Relaxed structures from a DFT study of Sn on Si's site at the Si core of the 90° Shockley partial in SiC (F-43m)

They can include metastable forms and reference structures, such as a clean host or a free molecule. Learned potentials proposed many of the starting structures, and made any amorphous part.

The defect in the dipole's cell (C288Si287Sn), relaxed in r2SCAN:
576
Lattice="15.0888 -15.1411 0.0158 16.9147 15.1411 -0.0209 0 0 12.3218" pbc="T T T"
C 15.705 -12.927 0.012
Si 17.455 -12.285 0.016
C 12.054 -10.416 0.01
C 17.394 -10.397 0.01
Si 13.836 -9.779 0.01
C 8.443 -7.883 0.016
Si 15.608 -7.254 0.005
C 15.645 -5.363 0.003
C 20.926 -5.378 0.006
Si 22.699 -4.784 0.022
Si 6.592 -4.708 0.009
Si 17.433 -4.734 0.002
C 22.752 -2.899 0.023
C 27.843 -2.915 0.008
C 6.507 -2.826 0.006
Si 2.868 -2.197 0.013
C 7.754 -0.361 0.044
C 2.601 -0.31 0.039
C 14.297 -0.313 -0.002
Si 0.801 0.321 0.006
C 16.281 2.212 -0.004
C 27.267 2.158 0.005
C 5.88 2.254 -0.003
Si 18.082 2.843 -0.007
Si 29.042 2.829 -0.006
Si 12.828 2.902 0
C 18.154 4.733 0
C 23.549 4.682 0.028
C 12.87 4.769 0.006
Si 25.352 5.33 0.004
Si 14.632 5.38 0.003
Si 19.95 5.353 0.004
C 9.34 7.251 -0.001
C 14.637 7.257 0.006
C 19.964 7.25 0.002
Si 11.105 7.857 0.02
Si 16.4 7.888 0
Si 21.753 7.883 0.006
C 11.081 9.719 0.048
C 16.361 9.775 -0.004
C 21.723 9.781 -0.004
Si 12.826 10.357 0.006
Si 18.124 10.408 -0.007
C 18.025 12.297 -0.014
Si 14.468 12.908 -0.017
Si 6.014 0.352 0.075
Si 10.905 0.508 0.136
Si 23.545 2.756 0.065
Si 24.522 -2.322 0.17
C 25.056 -0.499 0.606
Si 8.818 0.512 1.239
C 26.588 -0.493 1.316
C 13.05 -12.936 1.547
C 14.737 -10.406 1.549
C 20.029 -10.364 1.536
Si 16.505 -9.771 1.549
C 11.131 -7.889 1.545
C 16.491 -7.884 1.545
C 21.772 -7.871 1.545
Si 12.93 -7.255 1.546
Si 18.261 -7.25 1.545
C 12.967 -5.353 1.544
C 18.292 -5.368 1.543
C 7.549 -5.302 1.546
Si 20.066 -4.751 1.546
Si 9.37 -4.672 1.514
Si 14.773 -4.73 1.543
C 20.15 -2.868 1.538
C 9.416 -2.751 1.463
C 14.881 -2.837 1.543
Si 11.341 -2.154 1.524
Si 16.699 -2.204 1.536
C 22.173 -0.381 1.488
C 16.942 -0.317 1.522
Si 18.765 0.312 1.496
Si 30.168 0.311 1.512
C 3.255 2.23 1.539
C 13.651 2.221 1.54
C 18.963 2.2 1.526
C 8.453 2.33 1.486
Si 20.797 2.805 1.532
Si 4.979 2.906 1.525
Si 15.429 2.851 1.539
Si 10.205 2.954 1.53
C 15.497 4.737 1.542
C 20.847 4.709 1.542
C 26.244 4.666 1.538
C 10.222 4.802 1.541
Si 6.692 5.416 1.52
Si 11.991 5.384 1.545
Si 17.276 5.368 1.54
C 17.29 7.259 1.541
C 22.667 7.25 1.549
Si 13.748 7.874 1.547
Si 19.069 7.889 1.54
C 13.712 9.751 1.549
C 19.036 9.784 1.536
Si 15.46 10.395 1.537
Si 20.815 10.427 1.535
C 15.366 12.28 1.524
Si 17.104 12.93 1.525
C 16.879 14.821 1.521
Si 14.811 -12.296 1.552
Si 11.131 -9.806 1.551
Si 23.545 -7.288 1.552
Si 7.544 -7.234 1.559
C 23.541 -5.441 1.56
Si 25.29 -4.836 1.626
C 3.813 -2.819 1.558
Si 21.924 -2.271 1.553
Si 26.963 -2.328 1.555
Si 5.595 -2.148 1.571
C 5.278 -0.262 1.642
C 11.758 -0.298 1.582
Si 3.451 0.342 1.578
Si 13.504 0.329 1.553
Si 26.268 2.727 1.552
Si 22.654 5.328 1.567
C 11.989 7.247 1.557
C 25.262 -2.993 1.715
C 24.384 2.108 1.656
Si 23.921 0.233 1.869
C 9.121 -0.278 2.934
Si 8.609 -2.105 3.028
C 29.272 -0.337 3.012
Si 21.343 0.27 3.017
Si 27.398 0.264 2.964
Si 7.576 2.954 3.028
C 15.71 -12.926 3.092
Si 17.46 -12.285 3.097
C 12.05 -10.425 3.088
C 17.392 -10.401 3.09
Si 13.833 -9.783 3.087
Si 19.147 -9.759 3.086
C 8.443 -7.887 3.095
C 13.824 -7.888 3.084
C 19.13 -7.886 3.085
Si 15.608 -7.256 3.084
Si 20.892 -7.268 3.085
Si 10.239 -7.237 3.084
C 15.647 -5.366 3.082
C 20.901 -5.412 3.087
C 10.261 -5.312 3.071
Si 22.668 -4.843 3.093
Si 12.084 -4.707 3.084
Si 17.432 -4.734 3.081
Si 6.652 -4.638 3.092
C 22.675 -3.017 3.089
C 27.845 -2.903 3.102
C 12.17 -2.808 3.091
C 17.537 -2.847 3.077
C 6.644 -2.666 3.09
Si 2.857 -2.199 3.091
Si 14.03 -2.191 3.086
Si 19.327 -2.221 3.075
C 2.601 -0.309 3.098
C 14.307 -0.308 3.103
C 19.551 -0.334 3.053
Si 0.809 0.322 3.076
Si 10.886 0.348 3.098
Si 16.113 0.324 3.08
C 11.022 2.24 3.063
C 16.291 2.213 3.075
C 21.66 2.157 3.095
C 27.242 2.163 3.065
C 5.821 2.353 3.075
Si 18.091 2.842 3.072
Si 29.03 2.818 3.061
Si 12.796 2.857 3.076
C 12.848 4.737 3.084
C 18.161 4.736 3.077
C 23.547 4.681 3.128
C 7.577 4.807 3.051
Si 25.353 5.326 3.086
Si 9.342 5.403 3.076
Si 14.62 5.364 3.082
Si 19.958 5.358 3.082
C 14.628 7.245 3.085
C 9.337 7.256 3.084
C 19.977 7.264 3.08
Si 11.106 7.849 3.102
Si 16.395 7.882 3.081
Si 21.771 7.904 3.084
C 11.089 9.701 3.13
C 16.356 9.769 3.077
C 21.761 9.829 3.075
Si 12.825 10.358 3.095
Si 18.12 10.405 3.074
C 18.018 12.293 3.066
Si 14.461 12.916 3.056
Si 6.002 0.5 3.219
Si 23.534 2.757 3.185
Si 24.356 -2.347 3.267
C 23.845 -0.513 3.731
Si 8.104 0.507 4.254
C 22.306 -0.5 4.404
C 26.731 -0.381 4.549
C 13.034 -12.939 4.623
Si 14.804 -12.3 4.63
C 14.732 -10.41 4.63
C 20.027 -10.363 4.635
Si 11.151 -9.786 4.628
Si 16.501 -9.773 4.629
C 11.143 -7.882 4.62
C 16.487 -7.887 4.627
C 21.776 -7.878 4.625
Si 12.937 -7.252 4.623
Si 18.256 -7.253 4.624
Si 23.545 -7.282 4.639
Si 7.545 -7.235 4.635
C 12.975 -5.356 4.618
C 18.286 -5.374 4.623
C 23.542 -5.427 4.645
C 7.55 -5.303 4.63
Si 20.059 -4.763 4.623
Si 9.369 -4.672 4.621
Si 14.777 -4.731 4.621
C 20.135 -2.89 4.62
C 3.802 -2.832 4.623
C 14.891 -2.842 4.619
C 9.409 -2.743 4.617
Si 21.906 -2.327 4.611
Si 26.957 -2.272 4.632
Si 11.307 -2.156 4.647
Si 16.703 -2.203 4.618
Si 5.57 -2.146 4.627
C 16.949 -0.318 4.615
Si 3.408 0.335 4.649
Si 13.458 0.339 4.641
Si 18.748 0.316 4.6
Si 30.145 0.308 4.572
C 3.25 2.229 4.626
C 13.645 2.223 4.619
C 18.953 2.206 4.615
C 8.438 2.318 4.559
Si 15.43 2.848 4.615
Si 20.778 2.82 4.62
Si 26.338 2.806 4.637
Si 4.976 2.91 4.626
Si 10.196 2.903 4.599
C 15.496 4.736 4.62
C 20.841 4.72 4.626
C 26.28 4.709 4.621
C 10.215 4.769 4.61
Si 22.648 5.34 4.648
Si 6.697 5.402 4.6
Si 11.984 5.372 4.626
Si 17.277 5.366 4.618
C 11.986 7.237 4.638
C 17.289 7.256 4.619
C 22.665 7.258 4.63
Si 13.746 7.867 4.627
Si 19.069 7.886 4.619
C 13.713 9.741 4.628
C 19.034 9.779 4.613
Si 15.459 10.395 4.616
Si 20.812 10.421 4.613
C 15.364 12.285 4.603
Si 17.103 12.93 4.603
C 16.875 14.823 4.587
Si 25.299 -4.826 4.684
C 25.276 -2.974 4.74
C 5.155 -0.282 4.685
C 11.611 -0.272 4.684
C 24.557 2.141 4.741
Si 24.987 0.259 4.954
C 7.814 -0.298 5.951
Si 21.515 0.261 6.048
C 10.279 -5.347 6.141
Si 8.317 -2.156 6.085
C 19.637 -0.336 6.101
C 29.356 -0.34 6.129
Si 16.108 0.324 6.147
Si 27.564 0.263 6.083
C 21.692 2.158 6.137
C 11.082 2.353 6.15
Si 7.589 2.93 6.113
C 7.578 4.788 6.134
C 18.024 12.296 6.146
Si 14.467 12.907 6.144
C 15.704 -12.927 6.172
Si 17.453 -12.284 6.174
C 12.054 -10.417 6.172
C 17.392 -10.397 6.17
Si 13.836 -9.779 6.172
Si 19.144 -9.74 6.165
C 8.444 -7.886 6.176
C 13.823 -7.884 6.167
C 19.135 -7.867 6.164
Si 10.245 -7.251 6.16
Si 15.608 -7.254 6.167
Si 20.903 -7.249 6.162
C 15.645 -5.363 6.165
C 20.925 -5.377 6.166
Si 22.698 -4.784 6.183
Si 6.598 -4.701 6.169
Si 12.094 -4.721 6.158
Si 17.432 -4.733 6.164
C 22.752 -2.899 6.184
C 27.842 -2.917 6.169
C 6.519 -2.811 6.162
C 12.204 -2.829 6.154
C 17.54 -2.844 6.16
Si 2.867 -2.198 6.171
Si 14.042 -2.197 6.158
Si 19.338 -2.219 6.152
C 2.598 -0.311 6.19
C 14.319 -0.314 6.154
Si 0.799 0.321 6.164
Si 6.042 0.358 6.177
C 16.286 2.213 6.157
C 27.266 2.157 6.167
C 5.873 2.255 6.151
Si 18.085 2.844 6.154
Si 23.545 2.756 6.226
Si 29.042 2.828 6.156
Si 12.833 2.903 6.158
C 18.156 4.734 6.16
C 23.549 4.681 6.189
C 12.871 4.768 6.165
Si 25.352 5.329 6.164
Si 9.343 5.387 6.15
Si 14.632 5.38 6.163
Si 19.951 5.355 6.165
C 9.338 7.242 6.159
C 14.636 7.257 6.166
C 19.966 7.253 6.162
Si 11.103 7.852 6.181
Si 16.4 7.888 6.16
Si 21.755 7.886 6.167
C 11.079 9.715 6.208
C 16.36 9.774 6.157
C 21.728 9.786 6.156
Si 12.825 10.355 6.167
Si 18.124 10.408 6.154
Si 24.521 -2.323 6.331
Si 10.944 0.505 6.271
C 25.055 -0.499 6.767
Si 8.843 0.49 7.268
C 26.588 -0.493 7.478
C 9.418 -2.787 7.576
C 22.172 -0.38 7.65
C 8.457 2.301 7.636
C 13.05 -12.936 7.709
Si 14.812 -12.296 7.713
C 14.737 -10.407 7.711
C 20.028 -10.363 7.692
Si 11.131 -9.806 7.713
Si 16.505 -9.771 7.711
C 11.131 -7.89 7.707
C 16.491 -7.885 7.707
C 21.773 -7.873 7.697
Si 12.93 -7.255 7.708
Si 23.545 -7.289 7.711
Si 7.543 -7.237 7.718
Si 18.261 -7.25 7.706
C 12.967 -5.353 7.707
C 18.292 -5.368 7.704
C 23.541 -5.442 7.719
C 7.548 -5.308 7.704
Si 20.066 -4.751 7.706
Si 9.371 -4.69 7.654
Si 14.772 -4.729 7.706
C 20.15 -2.867 7.7
C 3.817 -2.819 7.715
C 14.881 -2.836 7.706
Si 21.924 -2.271 7.714
Si 26.963 -2.329 7.716
Si 5.601 -2.154 7.722
Si 11.343 -2.153 7.674
Si 16.699 -2.203 7.699
C 11.796 -0.296 7.716
C 16.944 -0.317 7.686
Si 3.457 0.34 7.716
Si 13.528 0.332 7.704
Si 18.766 0.312 7.658
Si 30.169 0.311 7.674
C 3.256 2.228 7.696
C 13.657 2.224 7.698
C 18.964 2.2 7.688
Si 26.268 2.727 7.713
Si 20.797 2.805 7.694
Si 4.977 2.909 7.679
Si 10.207 2.945 7.686
Si 15.433 2.853 7.699
C 15.499 4.739 7.702
C 20.847 4.709 7.703
C 26.244 4.665 7.7
C 10.22 4.795 7.7
Si 22.654 5.327 7.728
Si 6.693 5.413 7.667
Si 11.991 5.382 7.705
Si 17.277 5.369 7.701
C 11.988 7.245 7.718
C 22.666 7.249 7.709
C 17.291 7.26 7.701
Si 13.747 7.874 7.708
Si 19.07 7.89 7.701
C 13.712 9.75 7.71
C 19.037 9.785 7.696
Si 15.46 10.395 7.697
Si 20.816 10.427 7.695
C 15.367 12.28 7.685
Si 17.105 12.93 7.685
C 16.882 14.821 7.682
Si 25.29 -4.836 7.786
C 5.295 -0.269 7.751
C 24.384 2.107 7.817
C 25.261 -2.994 7.876
Si 23.92 0.233 8.03
C 9.226 -0.393 8.885
Si 8.627 -2.154 9.141
Si 27.399 0.265 9.125
Si 13.834 -9.783 9.249
Si 19.15 -9.76 9.246
C 13.823 -7.888 9.247
C 19.132 -7.888 9.245
Si 15.608 -7.256 9.246
Si 20.894 -7.27 9.242
Si 10.237 -7.235 9.245
C 15.646 -5.366 9.244
C 20.902 -5.413 9.246
C 10.255 -5.307 9.23
Si 12.079 -4.704 9.244
Si 17.432 -4.734 9.244
Si 6.651 -4.644 9.249
C 22.675 -3.018 9.25
C 17.536 -2.847 9.24
C 6.648 -2.674 9.241
Si 14.025 -2.188 9.247
Si 19.326 -2.222 9.237
C 19.55 -0.334 9.217
C 29.274 -0.336 9.173
Si 0.818 0.322 9.235
Si 10.911 0.336 9.216
Si 16.111 0.325 9.244
Si 21.342 0.27 9.179
C 11.021 2.237 9.221
C 16.29 2.213 9.238
C 27.242 2.163 9.226
C 5.818 2.356 9.231
Si 18.09 2.842 9.233
Si 29.031 2.818 9.222
Si 12.796 2.857 9.234
Si 7.576 2.974 9.177
C 12.851 4.739 9.244
C 18.161 4.736 9.238
C 7.575 4.823 9.197
Si 25.352 5.326 9.247
Si 9.345 5.409 9.235
Si 14.622 5.365 9.242
Si 19.957 5.358 9.243
C 14.63 7.246 9.246
C 9.338 7.26 9.243
C 19.976 7.263 9.24
Si 16.396 7.883 9.241
Si 21.77 7.902 9.245
C 16.358 9.771 9.238
C 21.76 9.826 9.235
Si 18.121 10.406 9.234
C 18.022 12.295 9.226
Si 14.462 12.917 9.217
C 15.713 -12.927 9.253
Si 17.463 -12.287 9.257
C 12.05 -10.423 9.25
C 17.395 -10.403 9.251
C 8.442 -7.887 9.256
Si 22.668 -4.843 9.253
C 27.846 -2.902 9.263
C 12.161 -2.802 9.251
Si 2.863 -2.2 9.25
C 2.62 -0.308 9.253
C 14.303 -0.305 9.268
Si 5.935 0.496 9.332
C 21.66 2.157 9.257
Si 23.533 2.757 9.346
C 23.546 4.68 9.289
Si 11.108 7.852 9.263
C 11.09 9.703 9.29
Si 12.826 10.36 9.255
Si 24.356 -2.347 9.428
C 23.845 -0.513 9.892
Sn 8.147 0.436 10.44
C 22.306 -0.501 10.565
C 26.732 -0.38 10.709
Si 30.149 0.309 10.732
C 8.451 2.482 10.735
C 16.883 14.824 10.747
C 13.036 -12.939 10.784
Si 14.806 -12.301 10.791
C 14.734 -10.41 10.791
C 20.031 -10.364 10.797
Si 11.149 -9.782 10.791
Si 16.503 -9.774 10.79
C 11.14 -7.875 10.784
C 16.488 -7.888 10.787
C 21.777 -7.874 10.784
Si 18.259 -7.255 10.785
Si 23.546 -7.279 10.799
Si 7.543 -7.236 10.796
Si 12.935 -7.248 10.785
C 12.971 -5.351 10.78
C 18.287 -5.375 10.784
C 23.543 -5.425 10.806
C 7.546 -5.305 10.791
Si 20.06 -4.765 10.784
Si 25.3 -4.824 10.845
Si 9.361 -4.666 10.784
Si 14.775 -4.729 10.783
C 20.136 -2.891 10.781
C 3.803 -2.834 10.784
C 14.885 -2.84 10.781
C 9.392 -2.728 10.788
Si 21.907 -2.327 10.772
Si 26.958 -2.271 10.793
Si 5.573 -2.153 10.788
Si 11.293 -2.152 10.808
Si 16.699 -2.204 10.78
C 11.576 -0.267 10.847
C 16.943 -0.318 10.78
Si 3.411 0.332 10.819
Si 13.441 0.342 10.804
Si 18.745 0.316 10.763
C 3.253 2.227 10.789
C 13.64 2.224 10.781
C 18.951 2.205 10.777
Si 15.426 2.848 10.777
Si 20.777 2.819 10.781
Si 26.339 2.807 10.798
Si 4.979 2.908 10.79
Si 10.215 2.94 10.761
C 15.495 4.736 10.781
C 20.84 4.72 10.788
C 26.279 4.71 10.783
C 10.233 4.798 10.771
Si 22.647 5.339 10.809
Si 6.698 5.408 10.76
Si 11.994 5.386 10.787
Si 17.276 5.365 10.779
C 11.993 7.248 10.799
C 17.289 7.256 10.78
C 22.663 7.257 10.791
Si 13.751 7.873 10.788
Si 19.069 7.885 10.781
C 13.717 9.746 10.789
C 19.034 9.779 10.774
Si 15.461 10.398 10.777
Si 20.812 10.418 10.774
C 15.367 12.287 10.763
Si 17.106 12.931 10.764
C 25.277 -2.973 10.901
C 5.161 -0.282 10.858
C 24.557 2.142 10.902
Si 24.987 0.259 11.115
Si 21.515 0.26 12.208
Si 27.565 0.264 12.243
Si 19.147 -9.742 12.328
C 13.823 -7.883 12.327
C 19.137 -7.869 12.326
Si 20.905 -7.25 12.325
Si 10.241 -7.243 12.324
C 10.271 -5.33 12.311
Si 12.09 -4.715 12.32
C 12.194 -2.823 12.318
C 17.54 -2.845 12.32
Si 8.305 -2.17 12.304
Si 14.034 -2.197 12.32
Si 19.338 -2.22 12.313
C 19.637 -0.337 12.262
C 29.357 -0.339 12.288
Si 16.096 0.324 12.31
C 21.692 2.158 12.298
C 11.073 2.354 12.316
Si 7.587 2.968 12.292
C 7.573 4.817 12.308
Si 9.347 5.399 12.312
